Computed values

compound, space group, case, method, remark, result
tetragonal intermetallic Ag₄Cu₃, I4mm, "(100) surface plane, 4.2 Å thin film", HSE, -, computed energy band gap 0.00 eV
tetragonal intermetallic V₅MnRu₄, P4/mmm, -, r2SCAN+rVV10, doubtful: it includes the strain energy of another functional's geometry, E_f -0.27 eV per atom
tetragonal intermetallic CsSrBi, P4/nmm, "K substitutional on Sr, substituted fraction x = 1/8", HSE, doubtful, computed max. energy gap near EF 0.962 eV; total spin magnetic moment of the cell 1 Bohr magnetons
monoclinic intermetallic PtPd₂Au, C2/m, "(112̄0) surface plane, 6.9 Å thin film", HSE, doubtful: it includes the strain energy of another functional's geometry, surface energy σ 1.46 J/m2
orthorhombic intermetallic MgZr₅ScSn, Amm2, -, PET-OMat-S (machine-learned potential), -, E_f -0.18 eV per atom
pyrite-type GeN2, Pa-3, "B substituting for N, 1 in 16", HSE, -, computed max. energy gap near EF 2.216 eV; computed HOMO-LUMO energy gap ΔEHL 0.000 eV
rhombohedral La₂GeI₂, R3̄m, "2D form, 1-layer-thick film", HLE17, -, IP 6.15 eV
rhombohedral Gd₂CCl, R3̄m, "(112̄0) surface plane, 5.5 Å thin film", GGA-PBEsol, -, electronic DOS in a window of about ±0.2 eV centered on the Fermi energy 0.597 states/eV per atom; spin polarization near the Fermi level -3.53 %; maximum site-projected spin moment 7.012 Bohr magnetons